Computed values

According to DFT-r2SCAN, S substitution for Si at the (011) TB of C54 TiSi₂ (occupying the Si site 1.1 Å away from the GB plane, solute areal density 1/(1.13 nm²), shortest axis a, longest axis c) (remark: not checked against measurements) has a segregation energy relative to a substitutional site in bulk TiSi₂ (negative = favorable segregation) of 0.20 eV.